ScSbSe<sub>3</sub> (No. 11) by r2SCAN+D4 -> modulus of elasticity in shear 16 GPa, Young's modulus E 41 GPa
In2WO6 (P212121), interstitial C by r2SCAN, against HSE06's band edges -> donor depth below E<sub>c</sub> 0.23 eV, depth of the deepest CTL from the closest band edge 1.73 eV